First-principles data

InSe (space group Iba2) by HSE06 hybrid DFT => calculated smallest direct gap 1.71 eV; vs measured: InSe (layered): smallest direct gap = 1.42 eV (optical)